According to rVV10, Ti2TaSe6 (C2/m, No. 12) has a DOS within ~0.2 eV of EF of 0.468 states/eV per atom.
According to DFT (r2SCAN), Zn4N (Pm-3m, No. 221) has a DOS within ~0.2 eV of EF of 0.302 states/eV per atom.
According to DFT (LDA), GaAu2Cd (P63/mmc, No. 194) has a DOS within ~0.2 eV of EF of 0.202 states/eV per atom.
According to hybrid DFT (HSE06), Cd3BN3 (P4/mmm, No. 123) has a DOS within ~0.2 eV of EF of 0.052 states/eV per atom.
At the DFT (PBEsol) level, ordered TiP0.5Sb0.5 (P63/mmc, No. 194) shows a DOS within ~0.2 eV of EF of 0.341 states/eV per atom.
According to AM05, PbAuSb (F-43m, No. 216) (cell parameters taken from AuSnSb) has a DOS within ~0.2 eV of EF of 0.299 states/eV per atom and an average vF of 7.270 10⁵ m/s.
At the DFT (LDA) level, MnCrHf2 (Fm-3m, No. 225) (-2% [111] uniaxial strain) shows a DOS within ~0.2 eV of EF of 1.394 states/eV per atom, an average vF of 3.378 10⁵ m/s, a degree of spin polarisation around EF of -42.37 %, a max. atomic spin moment ms of 1.389 μB, an E_strained − E_unstrained of 2.891 meV/atom and an applied uniaxial stress (σ > 0 for tension) of -2.707 GPa.
At the rMS-RPBEl level, GaMn2Ta (P4/mmm, No. 123) (biaxial ε∥ = +3.6%, (001) plane) shows a DOS within ~0.2 eV of EF of 0.557 states/eV per atom, an average vF of 2.522 10⁵ m/s, a degree of spin polarisation around EF of -93.81 %, a max. atomic spin moment ms of 1.215 μB, an E_strained − E_unstrained of 14.74 meV/atom and a mean in-plane stress σ∥ (positive = tensile) of 5.860 GPa.
At the DFT (LDA) level, TiRh (P4/mmm) (-3% uniaxial strain along [001]) (remark: doubtful: the average over energy may be far from the value at the Fermi level itself, and can even change the other way) shows a DOS within ~0.2 eV of EF of 1.282 states/eV per atom.
According to v2-sregTM, MnB4 (Immm, No. 71) (biaxial ε∥ = -2.4%, (100) plane) has a DOS within ~0.2 eV of EF of 0.115 states/eV per atom, a degree of spin polarisation around EF of -27.13 % and a max. atomic spin moment ms of 0.612 μB.
According to DFT (PBEsol), ordered GaTe0.5S0.5 (P4/mmm, No. 123) has a DOS within ~0.2 eV of EF of 0.344 states/eV per atom and an average vF of 9.023 10⁵ m/s.
At the SCAN+rVV10 level, Ag3AuSr4 (Pmm2, No. 25) (cell parameters taken from Sr4AuZn3) shows a DOS within ~0.2 eV of EF of 0.580 states/eV per atom.